DFT results

[PBEsol] Zr3Ti3SiAs2 (space group P-62m): volume = 17.2 Å³/atom
[HSE06] orthorhombic Ti5Pt (space group Cmmm): lowest optical phonon at the zone centre (negative if imaginary) = 70.88 cm⁻¹